Simulation summary

hafnium disulfide (Pnma, No. 62) was studied in r2SCAN+rVV10, where its net moment equals 0.0 μB per atom.